With r2SCAN-D4//ωB97X-D3(BJ), we obtain for gaseous Fe(PF3)2⁻ (quartet, anion of: bis(trifluorophosphine)iron) (remark: the doublet is spin-contaminated, so the true gap may differ much) an electronic energy of the doublet relative to the quartet of 0.32 eV.

Calculations on gaseous Re(O)Me⁺ (quartet, cation of: methyloxorhenium) with B2GP-PLYP-D3(BJ)//ωB97X-D3(BJ) (remark: the doublet is spin-contaminated, so the true gap may differ much; a ground state's spin is unsure) yield an electronic energy of the doublet relative to the quartet of -0.01 eV.

With r2SCAN-D4//ωB97X-D3(BJ), we obtain for gaseous W(O)H (name: hydridooxotungsten) (remark: the doublet is spin-contaminated, so the true gap may differ much) an electronic energy of the doublet relative to the quartet of 0.24 eV.

With ωB97M-V//ωB97X-D3(BJ), we obtain for gaseous Ir(NH2)⁺ (quartet, cation of: amidoiridium) (remark: the doublet is spin-contaminated, so the true gap may differ much) an electronic energy of the doublet relative to the quartet of 0.18 eV.

Calculations on gaseous IrMe⁺ (quartet, cation of: methyliridium) with PBE0-D3(BJ)//ωB97X-D3(BJ) (remark: the doublet is spin-contaminated, so the true gap may differ much) yield an electronic energy of the doublet relative to the quartet of 0.46 eV.

With B2GP-PLYP-D3(BJ)//ωB97X-D3(BJ), we obtain for gaseous Co(OAc)⁻ (quartet, rearranged, anion of: (acetato)cobalt) (remark: the doublet is spin-contaminated, so the true gap may differ much) an electronic energy of the doublet relative to the quartet of 0.27 eV.

Calculations on gaseous Pd(OH)2⁺ (quartet, cation of: dihydroxopalladium) with PBE0-D3(BJ)//ωB97X-D3(BJ) (remark: the doublet is spin-contaminated, so the true gap may differ much) yield an electronic energy of the doublet relative to the quartet of 0.22 eV.

With ωB97M-V//ωB97X-D3(BJ), we obtain for gaseous Mo(iPrCp)2⁺ (quartet, cation of: bis(isopropylcyclopentadienyl)molybdenum) an electronic energy of the doublet relative to the quartet of 0.25 eV.

With ωB97M-V//ωB97X-D3(BJ), we obtain for gaseous CoI(CO)⁺ (quartet, cation of: carbonyliodocobalt) (remark: the doublet is spin-contaminated, so the true gap may differ much; a ground state's spin is unsure) an electronic energy of the doublet relative to the quartet of 0.30 eV.

Calculations on gaseous NiF3 (name: nickel trifluoride) with PBE0-D3(BJ)//ωB97X-D3(BJ) yield an electronic energy of the doublet relative to the quartet of 0.53 eV.

With B2GP-PLYP-D3(BJ)//ωB97X-D3(BJ), we obtain for gaseous Ru(CNMe)⁺ (quartet, cation of: (methyl isocyanide)ruthenium) (remark: the doublet is spin-contaminated, so the true gap may differ much) an electronic energy of the doublet relative to the quartet of 0.54 eV.

Calculations on gaseous TaF(OH) (name: fluoro(hydroxo)tantalum) with B2GP-PLYP-D3(BJ)//ωB97X-D3(BJ) (remark: the doublet is spin-contaminated, so the true gap may differ much; a ground state's spin is unsure) yield an electronic energy of the doublet relative to the quartet of 0.01 eV.

With r2SCAN-D4//ωB97X-D3(BJ), we obtain for gaseous MoBr(CO)2 (name: bromodicarbonylmolybdenum) (remark: a ground state's spin is unsure) an electronic energy of the doublet relative to the quartet of 0.02 eV.

Calculations on gaseous MoCl3I⁻ (quartet, anion of: trichloroiodomolybdenum) with ωB97M-V//ωB97X-D3(BJ) (remark: the doublet is spin-contaminated, so the true gap may differ much) yield an electronic energy of the doublet relative to the quartet of 0.44 eV.

Calculations on gaseous Mo(OMe)3 (name: trimethoxomolybdenum) with r2SCAN-D4//ωB97X-D3(BJ) yield an electronic energy of the doublet relative to the quartet of 0.53 eV.

With r2SCAN-D4//ωB97X-D3(BJ), we obtain for gaseous MoCpMe2 (name: (cyclopentadienyl)dimethylmolybdenum) (remark: a ground state's spin is unsure) an electronic energy of the doublet relative to the quartet of 0.17 eV.

With ωB97M-V//ωB97X-D3(BJ), we obtain for gaseous RuCl3(NH2)⁻ (quartet, anion of: amidotrichlororuthenium) (remark: a ground state's spin is unsure) an electronic energy of the doublet relative to the quartet of 0.06 eV.

With ωB97M-V//ωB97X-D3(BJ), we obtain for gaseous Fe(CO)3(NCMe)⁺ (quartet, cation of: (acetonitrile)tricarbonyliron) (remark: a ground state's spin is unsure) an electronic energy of the doublet relative to the quartet of 0.16 eV.

Calculations on gaseous MoOBr (name: bromooxomolybdenum) with PBE0-D3(BJ)//ωB97X-D3(BJ) (remark: the doublet is spin-contaminated, so the true gap may differ much) yield an electronic energy of the doublet relative to the quartet of 0.50 eV.

With r2SCAN-D4//ωB97X-D3(BJ), we obtain for gaseous IrF⁻ (quartet, anion of: iridium monofluoride) an electronic energy of the doublet relative to the quartet of 0.37 eV.

With B2GP-PLYP-D3(BJ)//ωB97X-D3(BJ), we obtain for gaseous Mo(iPrCp)H⁺ (quartet, cation of: hydrido(isopropylcyclopentadienyl)molybdenum) (remark: a ground state's spin is unsure) an electronic energy of the doublet relative to the quartet of 0.04 eV.

With r2SCAN-D4//ωB97X-D3(BJ), we obtain for gaseous NbO(OH)⁻ (quartet, anion of: hydroxooxoniobium) (remark: the doublet is spin-contaminated, so the true gap may differ much; a ground state's spin is unsure) an electronic energy of the doublet relative to the quartet of 0.19 eV.

With r2SCAN-D4//ωB97X-D3(BJ), we obtain for gaseous FeI2(CO)2⁺ (quartet, rearranged, cation of: dicarbonyldiiodoiron) (remark: the doublet is spin-contaminated, so the true gap may differ much) an electronic energy of the doublet relative to the quartet of 0.23 eV.

With PBE0-D3(BJ)//ωB97X-D3(BJ), we obtain for gaseous Rh(O)H⁺ (quartet, cation of: hydridooxorhodium) (remark: the doublet is spin-contaminated, so the true gap may differ much) an electronic energy of the doublet relative to the quartet of 0.33 eV.